Sc3AlIn2N6 [Cm]
functional: DFT-PBE
remark: doubtful: it includes the strain energy of another functional's geometry
energy of mixing from ScInN2 and ScAlN2 in the Cm structure: 33.09 meV/atom

scandium aluminum indium nitride Sc3Al2InN6 [Cm, monoclinic]
functional: vdW-DF-cx
remark: doubtful: it includes the strain energy of another functional's geometry
energy of mixing from ScInN2 and ScAlN2 in the Cm structure: 66.86 meV/atom